DFT results

| crystal | symmetry | system | method | remark | result | measured |
|---|---|---|---|---|---|---|
| La3FeSb | P4mm | - | MACE-MPA-0 (machine-learned potential) | - | mean atomic volume 28.9 A^3/atom | - |
| scandium indium nitride (ScIn2N3) | Immm | - | PET-OMat-S (machine-learned potential) | without LO-TO splitting | maximum zone-center phonon frequency (no LO-TO splitting) 496 1/cm | - |
| scandium sesquisulfide (Sc2S3) | C2/m | - | r2SCAN+D3(BJ)-ATM+SOC | - | calculated bandgap 1.23 eV | Sc2S3 (Fddd): band gap 2.8 eV |
| Ti2CuAl | P4/mmm | - | r²SCAN | - | E_form -0.25 eV atom⁻¹ | - |
| tantalum rhodium boride (TaRh2B4) | Immm | - | r²SCAN | - | electronic density of states near the Fermi level (within about 0.2 eV) 0.209 states/eV per atom | - |
| rubidium potassium palladium hydride (RbKPdH2) | I4mm | - | r²SCAN | - | mean atomic volume 22.3 A^3/atom | - |
| strontium silver telluride (SrAg2Te2) | P-3m1 | - | HSE | - | unit cell dimension a 4.712 Å; c-axis lattice parameter 7.698 Å; density 6.265 g/cm^3; average nearest-neighbor distance 2.978 Å | - |
| RbLi2SbBr6 | R-3 | - | PBE0 | - | calculated minimum direct energy gap 4.434 eV | - |
| CsNaCdO2 | C2/m | - | GGA-PBEsol | without LO-TO splitting | maximum zone-center phonon frequency (no LO-TO splitting) 471 1/cm | - |
| Cd3Zn2S4Se | R3m | [11-20] axis strained by -1.5%, remaining dimensions unchanged | r²SCAN | - | E_strain 1.542 meV per atom; axial stress under uniaxial loading (tensile positive) -1.415 GPa | - |
| monoclinic nickel diphosphide | - | +3% equibiaxial strain in (010) | r²SCAN | - | d_max from P to its first coordination shell 2.251 Å; out-of-plane strain ε_⊥ for the (010) orientation -1.061 % | - |
| lead(II) selenide (PbSe) | R-3m | - | HSE | - | calculated minimum direct energy gap 0.279 eV | PbSe (rocksalt, Fm-3m): smallest direct gap 0.29 eV (300 K) |
| titanium zirconium tantalum selenide (TiZrTaSe6) | P3m1 | +0.75% equibiaxial strain in (0001) | SCAN | - | electronic density of states near the Fermi level (within about 0.2 eV) 0.370 states/eV per atom | - |
| Bi2In2SO5 | P1 | - | r²SCAN | - | density 7.653 g/cm^3; average nearest-neighbor distance 2.174 Å; unit cell dimension a 5.842 Å; cell parameter along the b axis 5.925 Å; c-axis lattice parameter 6.094 Å; average nearest-neighbor distance around O (CN = 4) 2.352 Å | - |
| ZnTiN2 | I-42d | +3.38% shear strain between [001] and [100] | GGA-PBEsol | - | frequency of the lowest Γ-point optical mode (negative values denote imaginary frequencies) 151.5 1/cm; mean high-frequency relative permittivity 8.219; orientationally averaged refractive index in the long-wavelength limit 2.867 | - |
| La2Cu2Sn | Cmmm | - | GAM | - | electronic density of states near the Fermi level (within about 0.2 eV) 0.872 states/eV per atom; ħω_p (directional average) 3.439 eV; ρ × λ (directional average) 15.25 10⁻¹⁶ Ω m² | - |
| RuPt intermetallic | P4/mmm | - | r²SCAN | - | electronic density of states near the Fermi level (within about 0.2 eV) 1.351 states/eV per atom; average Fermi velocity 5.039 10⁵ m/s | - |
| BaCdOSe | P63mc | -0.75% biaxial strain in the (0001) plane | rMS-RPBEl | - | mean atomic volume 26.2 A^3/atom | - |
| SnPb4S2Se3 | Imm2 | - | r²SCAN | - | average nearest-neighbor distance around Sn (CN = 6) 2.991 Å | - |
| potassium hexafluorotantalate(V) (KTaF6) | P4_2/mcm | lattice parameters set to AgTaF6 values | r²SCAN | - | average nearest-neighbor distance 1.963 Å; mean distance between the potassium site and the 4 closest atoms 2.428 Å | - |
| AgRbK2OI2 | I4mm | - | GGA-PBEsol | - | calculated minimum direct energy gap 1.958 eV | - |
| TaTe2H | R3m | - | r2SCAN+D3(BJ) | doubtful | harmonic mean of the directional hole effective masses 1.170 m_e | - |
| BiSc2AlN4 | Pmmm | - | TASK | - | calculated bandgap 0.00 eV | - |
| ZnAl2SiP4 | I-42m | - | MACE-MPA-0+D3(BJ) (machine-learned potential) | - | frequency of the lowest Γ-point optical mode (negative values denote imaginary frequencies) 117.5 1/cm | - |